First-principles data

Q: What does DD-r²SCAN give for a nitrogen interstitial in low quartz (SiO2) (net spin 0 μB at charge -1 and 1 μB at charge -2, in a metastable form at charge -1) (remark: a lower electronic state was found; one charge is never the lowest (negative U); such values missed their lab check)?
A: The vertical optical transition energy for electron ionization at q = -2 is 5.94 eV and the vertical photoluminescence energy for hole capture at charge -2 is 4.64 eV.

Task: estimate the r²SCAN+rVV10 result for the 180° domain wall on (100) in polar orthorhombic (Pca21) ZrO2 (with the tetragonal pattern kept and the polar layers in register, strained across the polar axis by +1.5% along a and 0% along b) (remark: not checked against measurements).
Answer: calculated bandgap (of a single domain, on the supercell's k-mesh) 4.4 eV, calculated bandgap (with the walls, on the supercell's k-mesh) 4.4 eV, VBM position relative to the single-domain VBM 0.00 eV and ΔE_c relative to a single domain 0.03 eV

Task: estimate the r²SCAN result for a Ga atom (bonded to 4 O; 3.62 Å from the defect) at interstitial H (charge -1; as H on metal; nearest metals Ga at 1.5 Å, Zn at 2.7 Å, Ga at 2.8 Å, Ga at 3.0 Å and In at 3.0 Å) in low-density non-crystalline InGaZnO4 (mass density 5.24 g/cm³) (remark: such values missed their lab check; a learned potential made the glass; usually not the lowest form at this charge).
Answer: ⁷¹Ga quadrupole coupling constant (C_Q) 20.2 MHz and asymmetry parameter of the nuclear quadrupole interaction 0.43

Q: What does r²SCAN give for L10 PtHg (r2SCAN structure)?
A: The Sharvin conductance per unit area through the (001) plane is 0.799 ×10¹⁵ S/m², the Sharvin conductance per unit area through the (100) plane is 0.597 ×10¹⁵ S/m², the Sharvin conductance per unit area through the (110) plane is 0.512 ×10¹⁵ S/m², the Sharvin conductance per unit area through the (101) plane is 0.602 ×10¹⁵ S/m² and the Sharvin conductance per unit area through the (111) plane is 0.581 ×10¹⁵ S/m².

Task: estimate the RPBE//rev-vdW-DF2 result for the reaction RuCp2* → Ru(Cp)* + (Cp)* on Ru(0001) (remark: the saddle is mainly another motion than the bond's breaking; the reactant is unbound in this method, so this means little).
Answer: activation barrier relative to the adsorbed reactant 1.25 eV

Task: estimate the HSE06 on r²SCAN geometries result for an added Ag atom in a-SiO2 (charge +1, mean over cells) (remark: the same calculation in r2SCAN missed its lab check; a learned potential made the glass).
Answer: migration barrier over 10 Å from the lowest-energy site 0.48 eV

Task: estimate the collision-limit rate theory on PBE0-D3(BJ)//ωB97X-D3(BJ) result for the gas-phase ligand-exchange reaction TiF4 + AlH(CH3)2 → TiHF3 + Al(CH3)2F (remark: not checked against measurements; no saddle was found, and the real rate may be far lower).
Answer: upper bound on log10(k_∞/cm³ molecule⁻¹ s⁻¹) at 100 °C -9.7, upper bound on log10(k_∞/cm³ molecule⁻¹ s⁻¹) at 200 °C -9.6, upper bound on log10(k_∞/cm³ molecule⁻¹ s⁻¹) at 300 °C -9.5 and upper bound on log10(k_∞/cm³ molecule⁻¹ s⁻¹) at 400 °C -9.5

Task: estimate the CCSD(T)//ωB97X-D3(BJ) result for the gas-phase dissociation InH2(OiPr) → InH2 + OiPr (remark: not checked against measurements).
Answer: bond dissociation energy at 0 K 3.53 eV

Task: estimate the binary-encounter-Bethe (BEB) theory on Hartree-Fock orbitals with an ωB97M-V threshold result for gaseous Ir(O2CH)3 (name: tris(formato)iridium) (remark: not checked against measurements; Hartree-Fock's electronic state may differ from DFT's).
Answer: 10 eV total electron ionisation (EI) cross-section 0.102 Å², 12 eV total electron ionisation (EI) cross-section 0.314 Å², 15 eV total electron ionisation (EI) cross-section 1.23 Å², 20 eV total electron ionisation (EI) cross-section 4.01 Å², 30 eV total electron ionisation (EI) cross-section 9.53 Å² and 50 eV total electron ionisation (EI) cross-section 15.1 Å²

Task: estimate the r²SCAN result for the (311) twin grain boundary of β-Ga2O3 (remark: not checked against measurements).
Answer: work of separation of the perfect crystal along the grain boundary planes 3.18 J m⁻²

Q: What does r²SCAN give for a Zn atom (bonded to 5 O; 3.64 Å from the defect) at interstitial H (charge +1; as a hydroxyl; nearest metals Zn at 2.2 Å, In at 2.5 Å, In at 2.6 Å, In at 2.7 Å and In at 2.9 Å) in amorphous In-Ga-Zn oxide (In:Ga:Zn = 10:1:1) (remark: not checked against measurements; a learned potential made the glass; without the cell's charged background, about 0.2 eV higher per unit of positive charge; with the core hole its sign may differ)?
A: The initial-state Zn 1s binding energy relative to the average for zinc in the defect-free film is -0.37 eV and the initial-state ΔBE(Zn 1s) vs. the same atom without the defect is -0.01 eV.

Q: What does TASK on r²SCAN+rVV10 geometries give for a shorted capacitor of polar (Pca21) Hf0.5Zr0.5O2 (111) between Ru(0001) electrodes (6 cation planes thick, ordered alloy, hcp Ru strained to fit the film, abrupt single-domain model, polarization counted from cubic fluorite, with Ta in place of all the outermost cations and 1/2 O added for each outermost cation at its top interface, polarized away from the top interface) (remark: not checked against measurements)?
A: The out-of-plane internal field E_int in the film (positive if parallel to the polarization) is 6.5 MV/cm.

Task: estimate the r²SCAN+rVV10 result for the reaction Ge2H6(g) → GeH3* + GeH3* (dissociative adsorption; GeH3 goes to the Si rest atom and GeH3 to the Si adatom) at an adatom and the nearest rest atom (bare Si and bare Si) on clean Si(111)-2×2 with adatoms (1.54 nm² cell).
Answer: d(Ge–Si) in the product (shorter of the two new bonds) 2.38 Å and interatomic distance of the longer of the two new Ge-Si bonds after the reaction 2.39 Å

Q: What does r²SCAN give for an In atom (bonded to 6 O; 3.25 Å from the defect) at an O vacancy (charge +2; the missing O was bonded to 2 In and 1 Zn; nearest metals Zn at 2.2 Å, In at 2.3 Å, In at 2.7 Å, Zn at 3.2 Å and In at 3.3 Å) in amorphous In-Ga-Zn oxide (In:Ga:Zn = 5:1:3) (remark: not checked against measurements; a learned potential made the glass; without the cell's charged background, about 0.2 eV higher per unit of positive charge; with the core hole its sign may differ)?
A: The initial-state In 1s binding energy relative to the average for indium in the defect-free film is 0.09 eV and the initial-state ΔBE(In 1s) vs. the same atom without the defect is 0.17 eV.

Q: What does r²SCAN+rVV10 give for a surface Si atom (bonded to 4 Ni and Si, and to Cl of the adsorbate; 0.1 Å above the adsorbate-free surface's top heavy atom) beside reacted SiHCl3 (split into Cl2HSi (on Ni and Si) and Cl (on Si)) on clean NiSi(010) slab (Miller indices referred to the Pnma cell with b shortest) (coverage 0.89 per nm²) (remark: the thin slab distorts; the surface is metastable, as it has a lower form; other products may be lower)?
A: The smallest bond length d(Si–Ni) is 2.26 Å, the Si-Ni bond length (max) is 2.45 Å, the Si–Si bond length is 2.48 Å and the Si–Cl bond length to the adsorbate is 2.11 Å.

Task: estimate the r²SCAN result for Ru-site Ti at the [1-10] symmetric tilt Σ3 (112) grain boundary in CsCl-type RuAl (most stable site, one solute atom per 0.87 nm²) (remark: the host has moments that may be an artifact).
Answer: r_min(Ti–Ru) measured from the solute 2.34 Å, r_min(Ti–Al) measured from the solute 2.62 Å, Q_Bader(Ti solute) 1.26 e and site volume of the Ti solute from Voronoi tessellation 14.5 Å³

Q: What does HSE06 give for the complex formed by a substitutional carbon impurity at the oxygen site and a substitutional silicon impurity at the hafnium site in monoclinic HfO2 (P21/c, monoclinic) (charge +1, spin 1/2, on the O site with 4 Hf at a mean 2.20 Å, about C1 symmetry) (remark: this charge is never the stable one)?
A: The net unpaired spin on all carbon atoms combined is 0.73 electrons, the net unpaired spin on all hafnium atoms combined is 0.03 electrons, the net unpaired spin on all oxygen atoms combined is 0.21 electrons and the net unpaired spin on all silicon atoms combined is 0.02 electrons.

Q: What does PBE0-D3(BJ)//ωB97X-D3(BJ) give for the gas-phase dissociative ionization e⁻ + BuPO3H2 → CH3CH2CH2CH2PO2OH + H⁺ + 2 e⁻ (parent molecule: butylphosphonic acid) (remark: not checked against measurements)?
A: The reaction threshold energy from thermochemistry at 0 K is 18.23 eV.

Q: What does r²SCAN give for the complex formed by a substitutional tin impurity at the gallium site and the gallium vacancy in GaN (charge -2, atom: Sn with 4 N at 1.96 to 2.13 Å, part of the defect)?
A: The ground-state Bader charge of Sn is 2.00 e.

Q: What does B3LYP-D4/C-PCM with no outer waters give for RhCl5(H2O)²⁻ (aq) (octahedral, singlet)?
A: The shortest bonded Rh–Cl distance is 2.344 Å, the max. Rh-Cl bond distance is 2.402 Å and the Rh–OH2 bond length is 2.146 Å.

Q: What does RPBE ΔSCF on r²SCAN+rVV10 geometries give for an O atom (bonded to C) of intact adsorbed CO on O-covered Ir(111) (0.25 ML, fcc sites, 2×2) (coverage 0.98 per nm²)?
A: The E_B(O 1s) (E_F = 0, calibrated to one experimental line) is 532.08 eV.

Task: estimate the PBE0-D3(BJ) result for the gas-phase reaction Ti(NHtBu)(OMe)3 → Ti(NH2)(OMe)3 + Me2C=CH2 (remark: not checked against measurements).
Answer: one-step enthalpic barrier at 298 K 279.5 kJ/mol and ΔS‡ (298 K, 1 bar), one step 6 J/(mol K)

Q: What does HSE06 (relaxed in HSE06) give for N on O's site in amorphous In-Ga oxide (In:Ga = 1:2) (mean over sites, Fermi level at the conduction band minimum, against ½N2 and ½O2) (remark: a learned potential made the glass; not checked against measurements, and a related check on crystals missed)?
A: The defect formation energy, q = +1 is 5.67 eV, the defect formation energy, q = 0 is 4.71 eV and the defect formation energy, q = -1 is 3.53 eV.

Task: estimate the r²SCAN+rVV10//rev-vdW-DF2 result for the reaction AlH2(N(CH3)3)* → AlH2* + N(CH3)3* on Al/Sc-terminated Al3Sc(111) (remark: this method puts whole depositions too far uphill).
Answer: reaction energy E_rxn, non-interacting separate adsorbates 0.08 eV

Q: What does r²SCAN on HSE06 geometries give for Al on Si's site next to a vacancy of C in 4H-SiC (P63mc) (4H polytype, charge -2, spin 1/2, on the hexagonal site of Si and the quasi-cubic site of C, about Cs symmetry, nucleus: C with 4 Si at 1.89 to 1.90 Å, 4.82 Å from the atom with the most spin, mean of 2 alike)?
A: The Voronoi spin population of the atom is 0.002 electrons.

Task: estimate the r²SCAN-D4/SMD//B3LYP-D4 result for HF2⁻ attack on a SiH(GeH3)F-GeH3 cluster representing SiGe with Si–Ge bond rupture in aqueous medium (3 further explicit waters, etchant at 1 mol/L, associative path) (remark: this method missed its lab check; rough, as its top isn't a saddle; B3LYP-D4 and ωB97M-V disagree, so the saddle may be misplaced; ωB97M-V's barriers for Ge and SiGe are far above those from measured etch rates).
Answer: Gibbs free energy of activation ΔG‡ at 25 °C for the greatest climb from the reactants or any previously reached minimum 48.3 kJ/mol and log10(k_Eyring/s⁻¹) per bond at 25 °C with 1 mol/L etchant 4.3

Q: What does LC-ωPBE-D3(BJ)/SMD//B3LYP-D4 with no outer waters give for the aqueous conversion of [Ga(C2H3O2)(OH)(H2O)4]⁺ (octahedral, singlet, ligand bound by 1 carboxyl O) to [Ga(C2H3O2)(OH)(H2O)3]⁺ (octahedral, singlet, ligand bound by 2 carboxyl O) (balanced by liquid water; ligand, in any protonation state: acetate) (remark: not checked against measurements)?
A: The standard Gibbs energy change at 25 °C is -2.2 kJ/mol.

Q: What does LAK on r²SCAN geometries give for an O atom (bonded to 1 In and 2 Zn; 2.76 Å from the defect) at interstitial H (charge -1; as a hydroxyl; nearest metals Ga at 2.5 Å, Zn at 2.8 Å, In at 2.9 Å, Ga at 3.0 Å and Zn at 3.3 Å) in amorphous In-Ga-Zn-O (In:Ga:Zn = 1:1:2) (remark: such values missed their lab check; a learned potential made the glass; metals trap two of the electrons, and in HSE06 such forms are almost never as stable as charge +1; includes a lasting rearrangement of the glass)?
A: The nuclear quadrupole coupling constant C_Q of ¹⁷O is 2.99 MHz.

Task: estimate the r²SCAN on r²SCAN+rVV10 geometries result for intact adsorbed pyridine on clean Cu(111) surface (coverage 1.14 per nm²).
Answer: work function with the adsorbate present 3.21 eV

Task: estimate the r²SCAN+rVV10 result for free-standing h-BN monolayer with one B vacancy, the 3 atoms bordering it swapped for O, plus one Zn adatom (where it lands, in a periodic sheet of 71 atoms).
Answer: ε_HOMO relative to E_vac on the atom's side -5.73 eV and E_LUMO vs. vacuum level on the side with the atom -0.99 eV

Q: What does PBEsol on rescaled r²SCAN geometries give for a substrate-free layer, 2.29 nm thick, parallel to the (110) plane of cubic Rh (Fm-3m, cubic) (17 atomic layers) (remark: not checked against measurements)?
A: The energy per atom relative to the bulk crystal at 0 K is 0.211 eV per atom and the excess energy normalized by the nominal surface area at 0 K is 2.84 J m⁻².

Task: estimate the CCSD(T)//PBE0-D3(BJ) result for the gas-phase reaction SiCl3CH2CHCH2 → SiCl3CHCHCH2 + H (remark: not checked against measurements).
Answer: heat of reaction, ΔH, at 298 K 359.2 kJ/mol